Formula; Symmetry; Method; Remark; Formation energy [eV atom⁻¹]
CoPTe; Pmn21; PET-OMat-S (machine-learned potential); -; -0.29
La4PSe3; I4/mmm; DFT (LDA); doubtful: it includes the strain energy of another functional's geometry; -1.95
ordered Sr0.5Ca0.5AuGa; P-3m1; hybrid DFT (HSE06); doubtful: it includes the strain energy of another functional's geometry; -0.66
ordered Hf0.8Ti0.2N; I4/m; hybrid DFT (HSE06); doubtful: it includes the strain energy of another functional's geometry; -1.76